## Ag7ZnAl4 [C2/m]
r²SCAN results
formation energy: -0.02 eV per atom

## Ca₃Ga₂Sn₄ [C2/m]
r²SCAN results
formation energy: -0.48 eV per atom

## Cs₂RbAg₃Bi₂ [R3̄m]
r2SCAN+rVV10 results
formation energy: -0.30 eV per atom

## strontium gallate [P2₁]
r²SCAN results
formation energy: -2.45 eV per atom

## CsTlIBr [R3m]
r2SCAN+rVV10 results
formation energy: -1.32 eV per atom

## SrMgPt₂Ga [I4̄m2]
r²SCAN results
formation energy: -0.90 eV per atom

## LaAgGa [C2/m]
r²SCAN results
formation energy: -0.53 eV per atom

## MgAgAuGa [F4̄3m]
r²SCAN results
formation energy: -0.27 eV per atom

## TlCrMo₂O₈ [P3̄m1]
r2SCAN+U results
formation energy: -1.94 eV per atom

## RbCdVF₆ [Imma]
r2SCAN+U results
formation energy: -2.96 eV per atom

## Ti₆Co₅Ir [Immm]
r²SCAN results
formation energy: -0.52 eV per atom

## ScPtAl₄Ge₂ [R3̄m]
r²SCAN results
formation energy: -0.67 eV per atom

## La₄MgAgZn₂ [R3̄m]
r²SCAN results
formation energy: -0.25 eV per atom

## Ni₂RhPt [P4/mmm]
r²SCAN results
formation energy: -0.05 eV per atom

## CaPt3Ge [P4mm]
r²SCAN results
formation energy: -0.84 eV per atom

## La₆IrZn₅ [Cmmm]
r²SCAN results
formation energy: -0.41 eV per atom

## KPuBr₆ [R3̄]
r2SCAN+rVV10 results
formation energy: -1.43 eV per atom

## Na₂LaYF₈ [I4̄m2]
r²SCAN results
formation energy: -3.97 eV per atom

## CrRuP [P6̄2m]
r²SCAN results
formation energy: -0.58 eV per atom

## KMnCl₂F [P4/mmm]
r2SCAN+U results
formation energy: -2.28 eV per atom

## Rb3PbCu2F9 [P-3m1]
r²SCAN results
formation energy: -2.44 eV per atom

## Y₆Ni₂Ge [Immm]
r²SCAN results
formation energy: -0.39 eV per atom

## Ca2LaAu3 [P4/mmm]
r²SCAN results
formation energy: -0.83 eV per atom

## Mg3Zr2In3 [Pmmm]
r²SCAN results
formation energy: -0.33 eV per atom

## Tl₂LaCeSe₄ [P2/m]
r2SCAN+rVV10 results
formation energy: -1.61 eV per atom

## CaIn5S8 [F-43m]
r2SCAN+rVV10 results
formation energy: -0.94 eV per atom

## triiron silicide [Pm3̄n]
r²SCAN results
formation energy: -0.22 eV per atom
experiment: Fe3Si (Fm-3m): formation enthalpy = -94.13 kJ/mol, or -0.2439 eV/atom

## Rb₂ScInTe₄ [I4̄2m]
r2SCAN+rVV10 results
formation energy: -1.12 eV per atom

## VMoRh₂ [Cmmm]
r²SCAN results
formation energy: -0.28 eV per atom

## C6H6N2O [P21/c]
r2SCAN+rVV10 results
formation energy: -0.19 eV per atom

## CsNiPaSe3 [P21/m]
r2SCAN+rVV10 results
formation energy: -1.30 eV per atom

## Li3NpS4 [P2/c]
r²SCAN results
formation energy: -1.53 eV per atom